{"formula": "Al2Ta4CN (11-20)", "sg": "P-3m1, #164", "case": "4.5-Å-thick slab", "xc": "HISS", "DOS within ~0.2 eV of EF [states/eV per atom]": 0.346}
{"formula": "D019 Ti3In", "sg": "P63/mmc", "xc": "r2SCAN+SOC", "DOS within ~0.4 eV of EF [states/eV per atom]": 1.123}
{"formula": "RuNbZrC", "sg": "P-6m2, #187", "case": "Ti at the Nb position, 1-in-8 replacement", "xc": "PBEsol", "DOS within ~0.4 eV of EF [states/eV per atom]": 0.592}
{"formula": "Sn2SrCs2S4 (100)", "sg": "C2/m, #12", "case": "7.9-Å-thick slab", "xc": "HISS+SOC", "calculated direct gap Eg,dir [eV]": 2.653}
{"formula": "HfS3", "sg": "P2_1/m, #11", "case": "Nb at the Hf position, 1-in-12 replacement", "xc": "PET-OMAD-S+D3(BJ) (machine-learned potential)", "energy of substitution [eV]": 1.64}
{"formula": "CoHf3", "sg": "Cmcm, #63", "xc": "r²SCAN", "lattice constant a [Å]": 3.221, "b [Å]": 10.81, "lattice parameter c [Å]": 8.781}
{"formula": "SnPb3MgS5", "sg": "Cm, #8", "case": "neutral Mg self-interstitial, supercell size: 30 atoms", "xc": "HSE06", "calculated maximum gap around the Fermi energy [eV]": 0.940, "calculated E_LUMO − E_HOMO [eV]": 0.940}
{"formula": "Zn2AgPd (110)", "sg": "Fm-3m, #225", "case": "6.5-Å-thick slab", "xc": "rev-vdW-DF2", "DOS within ~0.2 eV of EF [states/eV per atom]": 0.384}
{"formula": "LuSi2NbO8", "sg": "I-4, #82", "case": "neutral Si-site vacancy (site 1 of 2), supercell size: 60 atoms", "xc": "r²SCAN", "M_tot per cell [μ_B]": 4, "largest atomic spin magnetic moment [μ_B]": 0.718}
{"formula": "Ti2Co", "sg": "Fd-3m", "case": "Bi substituting for Ti (6-fold site), 1 in 16", "xc": "r²SCAN", "lattice constant a [Å]": 11.26, "average distance from the impurity site to the 6 nearest atoms [Å]": 2.644, "change in cell volume per atom [%]": 2.641}
{"formula": "chalcopyrite SnZnSb2", "case": "Li at the Zn position, 1-in-8 replacement", "xc": "PBEsol", "calculated E_LUMO − E_HOMO [eV]": 0.000}
{"formula": "ordered Mg1.5Cd0.5SnO4", "sg": "C2/m, #12", "case": "Al at the Sn position, 1-in-4 replacement", "xc": "RS-DDH", "calculated maximum gap around the Fermi energy [eV]": 2.461, "M_tot per cell [μ_B]": 1, "largest atomic spin magnetic moment [μ_B]": 0.232}
{"formula": "Ge3C2 (110)", "sg": "Imm2, #44", "case": "8.1-Å-thick slab", "xc": "PBEsol", "ionization energy [eV]": 4.61}
{"formula": "ordered GaP0.375As0.625", "sg": "P2, #3", "case": "neutral P on the As site (site 2 of 3), relative to the pure elements, supercell of 32 atoms", "xc": "r²SCAN", "defect formation enthalpy ΔHf [eV]": -0.12}
{"formula": "Mo3S2Se3Te", "sg": "Cm", "case": "sheet, 2 layers", "xc": "HISS", "remark": "doubtful", "CBM depth below vacuum [eV]": 3.59}
{"formula": "MgAg2TiS4", "sg": "I-4", "case": "As substituting for S, 1 in 16", "xc": "HSE06", "calculated maximum gap around the Fermi energy [eV]": 0.964, "calculated E_LUMO − E_HOMO [eV]": 0.888, "M_tot per cell [μ_B]": 1, "largest atomic spin magnetic moment [μ_B]": 0.326}